At the HSE06@PBE level, a neutral F vacancy (site 2 of 3) in InBF4 in Pnma (24-atom cell) shows a calculated widest gap in the density of states around E_F of 2.288 eV, a calculated gap between the highest occupied and lowest unoccupied levels of 1.678 eV, a net spin magnetic moment per cell of 1 Bohr magnetons and a largest single-site spin moment (m_max) of 0.123 Bohr magnetons.
According to r²SCAN, Rh2O3(II)-type diindium trioxide has a formation energy per atom of -1.84 eV atom⁻¹. When In2O3 (bixbyite, Ia-3) is measured, the formation enthalpy is -926 kJ/mol.
According to rSCAN, NbW3Se8 in No. 25 has a density of states within about 0.4 eV of the Fermi energy of 0.238 states/eV per atom.
According to r²SCAN, Ga4Te2SeS in No. 156 (remark: doubtful: it includes the strain energy of another functional's geometry) has a formation energy per atom of -0.52 eV atom⁻¹.
According to PBEsol, ZnSnO2 in No. 8 has a density ρ of 5.608 g/cm³, an average nearest-neighbour interatomic distance of 2.080 Å, a unit-cell parameter a of 13.94 Å, a unit-cell parameter b of 5.369 Å, a lattice parameter c of 5.184 Å and an interaxial angle β in the conventional cell of 98.25 °.
According to PBEsol, Si_{Ni}^× in nickel monosilicide in No. 59 (32-atom simulation cell, Ni-rich chemical potentials) has a ΔE_f of 4.37 eV.
According to PBE, a (101) slab of Sc2Co in No. 140 (10.5 Å thick layer) has a calculated band gap of 0.00 eV.
According to SCAN, a (100) slab of SiGe in No. 40 (9.8 Å film with H-terminated surfaces) has a calculated minimum direct band gap of 1.207 eV.